First-principles data

r²SCAN predicts that Mn<sub>2</sub>IrPt (Cmmm) has a relative mass taken up as F<sub>2</sub> in the first step of 6.6 %.